[HSE06-D3(BJ)//r2SCAN+rVV10] a-Si₃N₄ with 4.3 NH₂/nm² and 4.3 NH/nm², reaction Ru(dmbd)(CO)3 → RuC9H10O3(NH2)* (in which the surface's Si-N bond parts, with what it took from the surface in brackets; Ru(dmbd)(CO)3 = tricarbonyl(2,3-dimethylbutadiene)ruthenium) at a full inhibitor layer of acetic acid (bound by AcOH + NH2* → C2H3O2* + NH3; 4.3 per nm²), less one molecule per cell,, 1.16 nm² surface unit cell (remark: not checked against measurements; an unconfirmed saddle; its edge-sharing tetrahedra may be unusually reactive; one patch of a glass that a learned potential made; the slab has a lower form): ΔETS (vs. separated reactants) = 0.86 eV, reaction barrier from the adsorbed state = 1.68 eV, inhibitor-induced shift in transition-state energy (inhibited minus uninhibited surface, each at its best site) = -0.05 eV
[ωB97M-V//r2SCAN+rVV10] a-Al₂O₃ (7.2 OH/nm²), reaction RuCpEt(CO)2 → Ru(C5H5)Et(CO)* + CO (RuCpEt(CO)2 = dicarbonyl(cyclopentadienyl)(ethyl)ruthenium), 1.11 nm² surface unit cell (remark: r2SCAN+rVV10 missed its lab check on barriers; one patch of a glass that a learned potential made; the slab has a lower form): ΔETS (vs. separated reactants) = 1.02 eV
[r2SCAN+rVV10] glassy SiO₂, reaction Si-O + H2S → Si-SH + H-O of one molecule with one Si-O bond, single typical site: bond length 1.61 Å, Si under attack with 4 O neighbors, departing O with 2 Si neighbors and a bond angle of 158° (remark: barely checked against measurements; a learned potential made the glass; probably about 0.2 eV too low, to judge by coupled cluster on molecules): transition-state energy relative to the gas-phase molecule and pristine glass = 2.04 eV, ΔE‡ relative to the molecule's lowest minimum beside the bond = 2.44 eV
[r2SCAN+rVV10] clean (100) surface of TiN, reaction [CH3O]* + Ru(EtCp)(dmpd) → dmpd* + [CH3O]Ru(EtCp) (Ru(EtCp)(dmpd) = (2,4-dimethylpentadienyl)(ethylcyclopentadienyl)ruthenium) at a full inhibitor layer of trimethoxy(propyl)silane (bound by Si(nPr)(OMe)3 → SiC5H13O2* + CH3O*; 1.7 per nm²), less one molecule per cell,, 1.78 nm² surface unit cell (remark: not checked against measurements; from a constrained structure, not a true saddle; its electronic state is in doubt): ΔETS (vs. separated reactants) = 1.24 eV, reaction barrier from the adsorbed state = 2.31 eV
[PBE0-D3(BJ) on r2SCAN+rVV10 geometries] organosilicate glass (SiCOH) with CH2 as a quarter of its bridges (modelled as Si32C16O48H32), reaction Si-O + HCl → Si-Cl + H-O of one molecule with one Si-O bond, at one 1.63 Å bond picked as typical, with the attacked Si bonded to 3 O and 1 C, and the leaving O to 2 Si at an angle of 140° to the bond (remark: barely checked against measurements; the glass is a bond-switching model; probably about 0.2 eV too low, to judge by coupled cluster on molecules; the attacked bond doesn't fully break): transition-state energy relative to the gas-phase molecule and pristine glass = 1.45 eV, ΔE‡ relative to the molecule's lowest minimum beside the bond = 1.79 eV
[optB88-vdW//r2SCAN+rVV10] bare Ru(0001) slab, reaction Ru(tmm)(CO)3 → Ru(tmm)(CO)2* + CO* (Ru(tmm)(CO)3 = tricarbonyl(trimethylenemethane)ruthenium) at a full inhibitor layer of hexanethiol (bound by HexSH → C6H13S* + ½ H2; 5.7 per nm²), 1.57 nm² surface unit cell (remark: not checked against measurements; a higher saddle may lie on the way; a spectator ligand has slipped on or left its metal; the inhibitors move aside, over an unknown barrier): ΔETS (vs. separated reactants) = 2.54 eV, reaction barrier from the adsorbed state = 2.95 eV, inhibitor-induced shift in transition-state energy (inhibited minus uninhibited surface, each at its best site) = 5.69 eV
[RPBE//r2SCAN+rVV10] otherwise H-covered 4H-SiC(0001), reaction SiCl3CH3(g) → SiCl2CH3* + Cl* (dissociative adsorption) at two neighbouring top atoms (bare Si and bare Si), surface cell area 0.98 nm² (remark: r2SCAN+rVV10 missed its lab check on barriers; a spin crossing wasn't calculated; its electronic state is in doubt): relative energy of the transition state (zero = separated reactants) = 0.69 eV
[optB88-vdW//r2SCAN+rVV10] bare Cu(111), reaction C3H7Cl2Si* + H2O → C3H8Cl2Si + OH* at a full inhibitor layer of trichloro(propyl)silane (bound by Si(nPr)Cl3 → SiC3H7Cl2* + Cl*; 2.0 per nm²), 1.48 nm² cell (remark: r2SCAN+rVV10 missed its lab check on layers' densities and losses): ΔETS (vs. separated reactants) = 0.87 eV, ΔE, separated reactants → adsorbed products = 0.00 eV, overall reaction energy, separated reactants to separated products = 0.91 eV, energy of desorption of the volatile product = 0.91 eV